First-principles data

## free-standing (001) slab of polar orthorhombic (Pca21) ZrO2 with 6 cation layers, polar c axis, 1×2 cell, 2 OH⁻ on the P+ face and 2 H⁺ on the P− face, 1 Ca_Zr + 1 V_O per 53 Å² cell, Ca in the outermost cation layer of the P+ face
LDA on r2SCAN+rVV10 geometries results
remark: the same calculation in r2SCAN+rVV10 missed its lab check; the doped film is only metastable; includes a rearrangement of a face with the dopants in the middle
E_seg(Ca) vs. slab center, negative means segregation is favored: -0.427 eV per Ca

## m-Hf0.5Zr0.5O2 (-111) slab in vacuum (P21/c, 6 cation layers), alternating Hf/Zr cation planes, unpassivated, 1 Ca_Hf + 1 V_O per 44 Å² surface cell, dopants in the subsurface (second) cation layer
PBEsol on r2SCAN+rVV10 geometries results
remark: the same calculation in r2SCAN+rVV10 missed its lab check; includes a move of the O vacancy to the surface
E_seg(Ca) vs. slab center, negative means segregation is favored: -0.901 eV per Ca